Formula, Space group, System, Theory, Remark, Surface energy [J/m2]
rhombohedral InGaSbBi, No. 160, "(11-20)-oriented surface, slab thickness = 6.8 Å", PET-OMat-S (machine-learned potential), -, 0.29
orthorhombic InI (indium monoiodide), No. 63, "(001)-oriented surface, slab thickness = 11.7 Å", r2SCAN, -, 0.15
orthorhombic ordered PtGe0.5Si0.5, No. 26, "(010)-oriented surface, slab thickness = 12.0 Å", PBE, doubtful: it includes the strain energy of another functional's geometry, 1.66
monoclinic ordered W0.5Mo0.5Si2, No. 12, "(100)-oriented surface, slab thickness = 7.8 Å", PET-OMAD-S (machine-learned potential), -, 2.45
monoclinic CoPdSi2, No. 4, "(100)-oriented surface, slab thickness = 9.2 Å", PBEsol, -, 1.12
wurtzite beryllia, No. 186, "(11-20)-oriented surface, slab thickness = 10.8 Å", SCAN, doubtful: it includes the strain energy of another functional's geometry, 1.63
tetragonal ordered W0.5Mo0.5B, No. 119, "(100)-oriented surface, slab thickness = 6.2 Å", MACE-MPA-0 (machine-learned potential), -, 3.35
α-PbO2-type stannic oxide, No. 60, "(001)-oriented surface, slab thickness = 10.5 Å", LDA, doubtful: it includes the strain energy of another functional's geometry, 1.82